We ran r2SCAN-D4//ωB97X-D3(BJ) on the gas-phase dissociation Mg(EtCp) → Mg + EtCp (remark: not checked against measurements) and found that its BDE at 0 K is 2.00 eV. When the gas-phase dissociation B(iPr)Cl2 → BCl2 + iPr is calculated with PBE0-D3(BJ)//ωB97X-D3(BJ) (remark: not checked against measurements), the BDE at 0 K is 4.04 eV. When the gas-phase dissociation c-C3F6 → C3F5 (SMILES F[C]1C(F)(F)C1(F)F) + F (parent molecule: hexafluorocyclopropane) is calculated with r2SCAN-D4//ωB97X-D3(BJ) (remark: not checked against measurements), the BDE at 0 K is 4.82 eV. We ran B2GP-PLYP-D3(BJ)//ωB97X-D3(BJ) on the gas-phase dissociation Hf(NH2)(NMe2) → Hf(NMe2) + NH2 (remark: not checked against measurements) and found that its BDE at 0 K is 4.46 eV. When the gas-phase dissociation Si(NMe2)3(OMe) → Si(NMe2)3 + OCH3 is calculated with B2GP-PLYP-D3(BJ)//ωB97X-D3(BJ) (remark: not checked against measurements), the BDE at 0 K is 5.18 eV. When the gas-phase dissociation APTES → CH3CH2OSi(OCH2CH3)CH2CH2CH2NH2 + OEt (parent molecule: (3-aminopropyl)triethoxysilane) is calculated with ωB97M-V//ωB97X-D3(BJ) (remark: not checked against measurements; a structure keeps a stray imaginary mode), the BDE at 0 K is 5.18 eV. When the gas-phase dissociation GaCl3(NH3) → GaCl2(NH3) + Cl is calculated with r2SCAN-D4//ωB97X-D3(BJ) (remark: not checked against measurements), the BDE at 0 K is 4.42 eV. When SiFClBr$_2$ → SiFClBr + Br (gas phase) is calculated with PBE0-D3(BJ)//ωB97X-D3(BJ) (remark: not checked against measurements), the BDE at 0 K is 3.90 eV. We ran CCSD(T)//ωB97X-D3(BJ) on the gas-phase dissociation SiMe2(OH) → SiMe2 + OH (remark: not checked against measurements) and found that its BDE at 0 K is 4.29 eV. When the gas-phase dissociation AsF4 → AsF3 + F is calculated with B2GP-PLYP-D3(BJ)//ωB97X-D3(BJ) (remark: not checked against measurements), the BDE at 0 K is 1.42 eV. We ran PBE0-D3(BJ)//ωB97X-D3(BJ) on InCl$_2$ → InCl + Cl (gas phase) (remark: not checked against measurements) and found that its BDE at 0 K is 1.92 eV. We ran PBE0-D3(BJ)//ωB97X-D3(BJ) on TaOCl$_2$ → TaCl$_2$ + O (gas phase) (remark: not checked against measurements; a ground state's spin is unsure) and found that its BDE at 0 K is 7.90 eV. We ran r2SCAN-D4//ωB97X-D3(BJ) on the gas-phase dissociation SH(OEt) → S(OEt) + H (remark: not checked against measurements) and found that its BDE at 0 K is 3.14 eV. We ran ωB97M-V//ωB97X-D3(BJ) on TiCl$_3$(OCH$_2$CF$_3$) → TiCl$_2$(OCH$_2$CF$_3$) + Cl (gas phase) (remark: not checked against measurements) and found that its BDE at 0 K is 3.73 eV. When the gas-phase dissociation Ru(allyl)Cl(CO) → Ru(allyl)Cl + CO is calculated with r2SCAN-D4//ωB97X-D3(BJ) (remark: not checked against measurements), the BDE at 0 K is 2.35 eV. We ran B2GP-PLYP-D3(BJ)//ωB97X-D3(BJ) on the gas-phase dissociation MoCl3(NEtMe) → MoCl2(NEtMe) + Cl (remark: not checked against measurements) and found that its BDE at 0 K is 3.54 eV. When the gas-phase dissociation BCl2(OMe) → BCl2 + OCH3 is calculated with B2GP-PLYP-D3(BJ)//ωB97X-D3(BJ) (remark: not checked against measurements), the BDE at 0 K is 5.80 eV. We ran PBE0-D3(BJ)//ωB97X-D3(BJ) on the gas-phase dissociation Sn(O)Me2 → Sn(O)Me + CH3 (remark: not checked against measurements) and found that its BDE at 0 K is 2.20 eV. When the Os–Cl bond in gas-phase OsCl is calculated with CCSD(T)//ωB97X-D3(BJ) (remark: not checked against measurements; includes a large, rough spin-orbit shift), the BDE at 0 K is 3.38 eV. We ran ωB97M-V//ωB97X-D3(BJ) on the gas-phase dissociation GeH2Et → GeHEt + H (remark: not checked against measurements) and found that its BDE at 0 K is 2.31 eV. When SiHClI → SiHCl + I (gas phase) is calculated with B2GP-PLYP-D3(BJ)//ωB97X-D3(BJ) (remark: not checked against measurements), the BDE at 0 K is 1.97 eV. When the gas-phase dissociation InMe(OH)2 → InMe(OH) + OH is calculated with r2SCAN-D4//ωB97X-D3(BJ) (remark: not checked against measurements), the BDE at 0 K is 3.57 eV. We ran PBE0-D3(BJ)//ωB97X-D3(BJ) on ZrHCl$_2$ → ZrHCl + Cl (gas phase) (remark: not checked against measurements) and found that its BDE at 0 K is 5.26 eV. When the gas-phase dissociation NiCl2(OMe2) → NiCl(OMe2) + Cl is calculated with r2SCAN-D4//ωB97X-D3(BJ) (remark: not checked against measurements), the BDE at 0 K is 3.61 eV. When the gas-phase dissociation MgMe(OH) → Mg(OH) + CH3 is calculated with r2SCAN-D4//ωB97X-D3(BJ) (remark: not checked against measurements), the BDE at 0 K is 2.45 eV. When SiOBr → SiBr + O (gas phase) is calculated with r2SCAN-D4//ωB97X-D3(BJ) (remark: not checked against measurements), the BDE at 0 K is 5.82 eV. We ran PBE0-D3(BJ)//ωB97X-D3(BJ) on the gas-phase dissociation ZnHF → ZnH + F (remark: not checked against measurements) and found that its BDE at 0 K is 5.30 eV. When the gas-phase dissociation (SiMe2OMe)2O → CH3OSi(CH3)OSi(CH3)2OCH3 + CH3 (parent molecule: 1,3-dimethoxytetramethyldisiloxane) is calculated with ωB97M-V//ωB97X-D3(BJ) (remark: not checked against measurements), the BDE at 0 K is 4.15 eV. We ran r2SCAN-D4//ωB97X-D3(BJ) on RhOF → RhF + O (gas phase) (remark: not checked against measurements; an electronic state is unsure) and found that its BDE at 0 K is 4.53 eV. When the gas-phase dissociation SiMe(OMe) → SiMe + OCH3 is calculated with CCSD(T)//ωB97X-D3(BJ) (remark: not checked against measurements), the BDE at 0 K is 4.76 eV. When the gas-phase dissociation V(O)H3 → VH3 + O is calculated with CCSD(T)//ωB97X-D3(BJ) (remark: not checked against measurements; some of this molecule's thresholds have a large triples correction), the BDE at 0 K is 6.64 eV. We ran r2SCAN-D4//ωB97X-D3(BJ) on the gas-phase dissociation OsBr2 → OsBr + Br (remark: not checked against measurements; includes a large, rough spin-orbit shift) and found that its BDE at 0 K is 3.43 eV.